Computed values

Formula	Space group	Case	Method	Remark	Result
Ga3Al2PSb4	R3m	-3.6% uniaxial strain along [11-20]	LDA	-	calculated band gap 0.00 eV
AuCu2Li	I-4m2	under biaxial strain of +2.4% in the (110) plane	HSE06	-	calculated band gap 0.00 eV
Pd2Cu7Sn3	Imm2	-	MACE-MPA-0 (machine-learned potential)	without LO-TO splitting	top optical phonon 191 cm-1
SrMg5	P6/mmm	-	BLYP	-	density of states within about 0.2 eV of the Fermi level 0.561 states/eV per atom